Calculated properties

scalar-relativistic r2SCAN gives a pair of neutral Os and Ir atoms in vacuum (lowest-energy state found, classical scattering from the repulsive branch, Os incident on Ir at rest, as a function of laboratory energy) (remark: not checked against measurements) a nuclear stopping cross section at 199 eV of 516 eV Å², a nuclear stopping cross section at 597 eV of 1080 eV Å², a nuclear stopping cross section at 1990 eV of 2200 eV Å² and a nuclear stopping cross section at 5969 eV of 3900 eV Å².